ωB97M-V/SMD//B3LYP-D4 predicts that the GeH(GeH₃)₂-H + H₂O₂ reaction (Ge–H oxidation, aqueous, Ge cluster model) (no further explicit waters, etchant at 1 mol/L, one-step oxidation) (remark: this method missed its lab check; the change with temperature is unreliable; a closed shell was kept, though an open one is lower; B3LYP-D4 and ωB97M-V disagree, so the saddle may be misplaced; probably too high, as this functional overestimates saddles with a long O-O bond; ωB97M-V's barriers for Ge and SiGe are far above those from measured etch rates) has a maximum Gibbs energy rise from the reactants or any minimum to a later transition state at 80 °C of 168.9 kJ/mol and a per-bond log10 TST rate (rate in s⁻¹) for 1 M etchant at T = 80 °C of -12.1.
ωB97M-V/SMD//B3LYP-D4 predicts that the wet-chemical oxidation of the Ge-Ge bond in a GeF₃-GeH₃ cluster representing germanium by aqueous HO₂⁻ (3 additional explicit water molecules, 1 M etchant, stepwise oxidation) (remark: this method missed its lab check; the change with temperature is unreliable; probably too high, as this functional overestimates saddles with a long O-O bond; ωB97M-V's barriers for Ge and SiGe are far above those from measured etch rates) has a maximum Gibbs energy rise from the reactants or any minimum to a later transition state at 80 °C of 91.5 kJ/mol and a per-bond log10 TST rate (rate in s⁻¹) for 1 M etchant at T = 80 °C of -0.7.
ωB97M-V/SMD//B3LYP-D4 gives the aqueous cleavage of the Si-O bond of Si(CH3)(OH)2-OSiH3 (a cluster model of a low-k organosilicate) by water (3 further explicit waters, in pure water, associative path) (remark: this method missed its lab check; the change with temperature is unreliable) a maximum Gibbs energy rise from the reactants or any minimum to a later transition state at 80 °C of 119.3 kJ/mol, a log10 of the Eyring rate constant per bond (s⁻¹) in pure water at 80 °C of -4.8, a maximum Gibbs energy rise from the reactants or any minimum to a later transition state at 160 °C of 134.9 kJ/mol and a log10 of the Eyring rate constant per bond (s⁻¹) in pure water at 160 °C of -3.3.
ωB97M-V/SMD//B3LYP-D4 gives the aqueous oxidation of the Si-Si bond of Si(SiH3)(CH3)(OH)-SiH3 (a cluster model of silicon with carbon) by HO2⁻ (3 additional explicit water molecules, 1 M etchant, stepwise oxidation) (remark: this method missed its lab check; the change with temperature is unreliable) a maximum Gibbs energy rise from the reactants or any minimum to a later transition state at 80 °C of 36.9 kJ/mol and a per-bond log10 TST rate (rate in s⁻¹) for 1 M etchant at T = 80 °C of 7.4.
ωB97M-V/SMD//B3LYP-D4 predicts that the aqueous oxidation of the Ge-Sn bond of GeH3-SnH3 (a cluster model of GeSn) by HO2⁻ (3 further explicit waters, etchant at 1 mol/L, one-step oxidation) (remark: this method missed its lab check; the change with temperature is unreliable) has a maximum Gibbs energy rise from the reactants or any minimum to a later transition state at 80 °C of 116.6 kJ/mol and a per-bond log10 TST rate (rate in s⁻¹) for 1 M etchant at T = 80 °C of -4.4.
ωB97M-V/SMD//B3LYP-D4 predicts that Si–N bond scission by NH₄⁺/HF₂⁻ in water for the Si(NH₂)₂(OH)-NHSiH₃ cluster model of silicon nitride (microsolvated by 3 additional H2O, c(preassociated etchant) = 1 mol/L, associative path) (remark: this method missed its lab check; the change with temperature is unreliable; probably overstates the barrier, as another protonated group would leave first; ωB97M-V's Si-N barriers are far below those from measured etch rates) has a maximum Gibbs energy rise from the reactants or any minimum to a later transition state at 80 °C of 40.8 kJ/mol and a log10(k_Eyring/s⁻¹) per bond at 80 °C with 1 mol/L pre-associated etchant of 6.8.
ωB97M-V/SMD//B3LYP-D4 gives the aqueous cleavage of the Si-Si bond of Si(OSiH3)(SiH3)(OH)-SiH3 (a cluster model of silicon with oxygen) by HF2⁻ (with 3 extra explicit water molecules and 1 M etchant, via an associative route) (remark: this method missed its lab check; the change with temperature is unreliable) a maximum Gibbs energy rise from the reactants or any minimum to a later transition state at 80 °C of 58.0 kJ/mol and a per-bond log10 TST rate (rate in s⁻¹) for 1 M etchant at T = 80 °C of 4.3.
ωB97M-V/SMD//B3LYP-D4 predicts that Si–O bond cleavage in Si(OH)₃-OGe(OH)₃, a cluster model of oxidized SiGe, via acidic hydrolysis with H₃O⁺ in aqueous solution (with 3 extra explicit water molecules and 1 M etchant, via an associative route) (remark: this method missed its lab check; the change with temperature is unreliable; probably too high, as the hydronium must stay beside the bond) has a maximum Gibbs energy rise from the reactants or any minimum to a later transition state at 80 °C of 96.1 kJ/mol, a per-bond log10 TST rate (rate in s⁻¹) for 1 M etchant at T = 80 °C of -1.4, a maximum Gibbs energy rise from the reactants or any minimum to a later transition state at 160 °C of 115.0 kJ/mol and a per-bond log10 TST rate (rate in s⁻¹) for 1 M etchant at T = 160 °C of -0.9.
ωB97M-V/SMD//B3LYP-D4 gives the oxidative attack of aqueous HO₂⁻ on the Ge–Sn bond of the Ge(OH)₃–SnH₃ cluster model of GeSn (3 additional explicit water molecules, 1 M etchant, stepwise oxidation) (remark: this method missed its lab check; the change with temperature is unreliable) a maximum Gibbs energy rise from the reactants or any minimum to a later transition state at 80 °C of 69.4 kJ/mol and a per-bond log10 TST rate (rate in s⁻¹) for 1 M etchant at T = 80 °C of 2.6.
ωB97M-V/SMD//B3LYP-D4 gives the aqueous cleavage of the Ge-Ge bond of Ge(GeH3)(OH)2-GeH3 (a cluster model of germanium) by water (helped by ethylenediamine) (with 3 extra explicit water molecules and 1 M etchant, via an associative route) (remark: this method missed its lab check; the change with temperature is unreliable; ωB97M-V's barriers for Ge and SiGe are far above those from measured etch rates) a maximum Gibbs energy rise from the reactants or any minimum to a later transition state at 80 °C of 104.4 kJ/mol and a per-bond log10 TST rate (rate in s⁻¹) for 1 M etchant at T = 80 °C of -2.6.
ωB97M-V/SMD//B3LYP-D4 gives the cleavage of the Si-N bond in Si(NH₂)₂F-NHSiH₃ (a Si3N4 model cluster) by aqueous F⁻ (with 6 extra explicit water molecules and 1 M etchant, via an associative route) (remark: this method missed its lab check; the change with temperature is unreliable; probably overstates the barrier, as another protonated group would leave first; ωB97M-V's Si-N barriers are far below those from measured etch rates) a maximum Gibbs energy rise from the reactants or any minimum to a later transition state at 80 °C of 65.9 kJ/mol and a per-bond log10 TST rate (rate in s⁻¹) for 1 M etchant at T = 80 °C of 3.1.
ωB97M-V/SMD//B3LYP-D4 gives the aqueous cleavage of the Si-O bond of Si(OSi(OH)3)2(OH)-OSi(OH)3 (a cluster model of SiO2) by water (3 further explicit waters, in pure water, associative path) (remark: this method missed its lab check; the change with temperature is unreliable) a maximum Gibbs energy rise from the reactants or any minimum to a later transition state at 80 °C of 91.6 kJ/mol, a log10 of the Eyring rate constant per bond (s⁻¹) in pure water at 80 °C of -0.7, a maximum Gibbs energy rise from the reactants or any minimum to a later transition state at 160 °C of 108.9 kJ/mol and a log10 of the Eyring rate constant per bond (s⁻¹) in pure water at 160 °C of -0.2.
ωB97M-V/SMD//B3LYP-D4 gives Ge-Si bond oxidation in an aqueous medium with H₂O₂ as the oxidizing agent (SiGe represented by a Ge(OH)₂F-SiH₃ cluster) (3 additional explicit water molecules, 1 M etchant, stepwise oxidation) (remark: this method missed its lab check; the change with temperature is unreliable; ωB97M-V's barriers for Ge and SiGe are far above those from measured etch rates) a maximum Gibbs energy rise from the reactants or any minimum to a later transition state at 80 °C of 95.7 kJ/mol and a per-bond log10 TST rate (rate in s⁻¹) for 1 M etchant at T = 80 °C of -1.3.
ωB97M-V/SMD//B3LYP-D4 gives the aqueous cleavage of the Ge-H bond of Ge(GeH3)2(OH)-H (a cluster model of germanium) by F⁻ (3 further explicit waters, etchant at 1 mol/L, direct path with no adduct) (remark: this method missed its lab check; the change with temperature is unreliable; rough, as its top isn't a saddle; ωB97M-V's barriers for Ge and SiGe are far above those from measured etch rates) a maximum Gibbs energy rise from the reactants or any minimum to a later transition state at 80 °C of 157.2 kJ/mol and a per-bond log10 TST rate (rate in s⁻¹) for 1 M etchant at T = 80 °C of -10.4.
ωB97M-V/SMD//B3LYP-D4 predicts that the aqueous oxidation of the Si-H bond of Si(GeH3)3-H (a cluster model of SiGe) by HO2⁻ (3 further explicit waters, etchant at 1 mol/L, multistep oxidation) (remark: this method missed its lab check; the change with temperature is unreliable; probably too high, as this functional overestimates saddles with a long O-O bond) has a maximum Gibbs energy rise from the reactants or any minimum to a later transition state at 80 °C of 103.8 kJ/mol and a per-bond log10 TST rate (rate in s⁻¹) for 1 M etchant at T = 80 °C of -2.5.
ωB97M-V/SMD//B3LYP-D4 gives the aqueous cleavage of the Si-O bond of Si(OH)3-OH by acetic acid (with 3 extra explicit water molecules and 1 M etchant, via an associative route) (remark: this method missed its lab check; the change with temperature is unreliable) a maximum Gibbs energy rise from the reactants or any minimum to a later transition state at 80 °C of 80.0 kJ/mol and a per-bond log10 TST rate (rate in s⁻¹) for 1 M etchant at T = 80 °C of 1.0.
ωB97M-V/SMD//B3LYP-D4 predicts that the aqueous oxidation of the Si-Si bond of SiH2(OH)-Si(GeH3)3 (a cluster model of SiGe) by HO2⁻ (3 further explicit waters, etchant at 1 mol/L, multistep oxidation) (remark: this method missed its lab check; the change with temperature is unreliable) has a maximum Gibbs energy rise from the reactants or any minimum to a later transition state at 80 °C of 29.0 kJ/mol and a per-bond log10 TST rate (rate in s⁻¹) for 1 M etchant at T = 80 °C of 8.6.
ωB97M-V/SMD//B3LYP-D4 predicts that HF-mediated Si–O bond scission in aqueous Si(OH)₃-OHf(OH)₃ (a molecular model of hafnium silicate) (with 3 extra explicit water molecules and 1 M etchant, via an associative route) (remark: this method missed its lab check; the change with temperature is unreliable; the metal has fewer neighbors than in many solids, so may react far more easily than its film; the metal may hold too few waters; forms with a further bridge, which can be much lower, were left out) has a maximum Gibbs energy rise from the reactants or any minimum to a later transition state at 80 °C of 66.0 kJ/mol and a per-bond log10 TST rate (rate in s⁻¹) for 1 M etchant at T = 80 °C of 3.1.
ωB97M-V/SMD//B3LYP-D4 predicts that Si-N bond scission by aqueous H₂SO₄ in Si(NH₂)₂F-NHSiH₃ (a model cluster for Si3N4) (microsolvated by 3 additional H2O, c(preassociated etchant) = 1 mol/L, associative path) (remark: this method missed its lab check; the change with temperature is unreliable; probably overstates the barrier, as another protonated group would leave first; ωB97M-V's Si-N barriers are far below those from measured etch rates) has a maximum Gibbs energy rise from the reactants or any minimum to a later transition state at 80 °C of 35.7 kJ/mol, a log10(k_Eyring/s⁻¹) per bond at 80 °C with 1 mol/L pre-associated etchant of 7.6, a maximum Gibbs energy rise from the reactants or any minimum to a later transition state at 160 °C of 34.6 kJ/mol and a log10(k_Eyring/s⁻¹) per bond at 160 °C with 1 mol/L pre-associated etchant of 8.8.
ωB97M-V/SMD//B3LYP-D4 gives the aqueous reaction Si(NHSiH₃)F₂-NHSiH₃ + HF + H₃O⁺ (Si–N cleavage, silicon nitride cluster model) (microsolvated by 3 additional H2O, c(preassociated etchant) = 1 mol/L, associative path) (remark: this method missed its lab check; the change with temperature is unreliable; ωB97M-V's Si-N barriers are far below those from measured etch rates) a maximum Gibbs energy rise from the reactants or any minimum to a later transition state at 80 °C of 52.9 kJ/mol and a log10(k_Eyring/s⁻¹) per bond at 80 °C with 1 mol/L pre-associated etchant of 5.0.
ωB97M-V/SMD//B3LYP-D4 predicts that the aqueous SiF₃-OSi(OH)F₂ + F⁻ reaction (Si–O cleavage, SiO₂ cluster model) (with 3 extra explicit water molecules and 1 M etchant, via an associative route) (remark: this method missed its lab check; the change with temperature is unreliable) has a maximum Gibbs energy rise from the reactants or any minimum to a later transition state at 80 °C of 40.4 kJ/mol and a per-bond log10 TST rate (rate in s⁻¹) for 1 M etchant at T = 80 °C of 6.9.
ωB97M-V/SMD//B3LYP-D4 predicts that the aqueous cleavage of the Si-N bond of Si(NHSiH3)3-NH2 (a cluster model of silicon nitride) by HCl (3 further explicit waters, etchant at 1 mol/L, its parts already together, associative path) (remark: this method missed its lab check; the change with temperature is unreliable; ωB97M-V's Si-N barriers are far below those from measured etch rates) has a maximum Gibbs energy rise from the reactants or any minimum to a later transition state at 80 °C of 55.7 kJ/mol and a log10(k_Eyring/s⁻¹) per bond at 80 °C with 1 mol/L pre-associated etchant of 4.6.
ωB97M-V/SMD//B3LYP-D4 gives the aqueous oxidation of the Si-H bond of Si(SiH3)(PH2)(OH)-H (a cluster model of silicon with phosphorus) by H2O2 (3 additional explicit water molecules, 1 M etchant, stepwise oxidation) (remark: this method missed its lab check; the change with temperature is unreliable) a maximum Gibbs energy rise from the reactants or any minimum to a later transition state at 80 °C of 131.8 kJ/mol and a per-bond log10 TST rate (rate in s⁻¹) for 1 M etchant at T = 80 °C of -6.6.
ωB97M-V/SMD//B3LYP-D4 gives In–P hydrolysis (cluster: In(OH)₂(H₂O)-PH₂, model for: InP, reagent and solvent: water) (extra explicit H2O: 4, medium: pure water, reaction: hydrolysis) (remark: this method missed its lab check; the change with temperature is unreliable; rough, as its top isn't a saddle; the metal has fewer neighbors than in many solids, so may react far more easily than its film; the metal may hold too few waters; ωB97M-V's barriers on metals are below measured ones) a maximum Gibbs energy rise from the reactants or any minimum to a later transition state at 80 °C of 117.2 kJ/mol, a log10 of the Eyring rate constant per bond (s⁻¹) in pure water at 80 °C of -4.5, a maximum Gibbs energy rise from the reactants or any minimum to a later transition state at 160 °C of 132.4 kJ/mol and a log10 of the Eyring rate constant per bond (s⁻¹) in pure water at 160 °C of -3.0.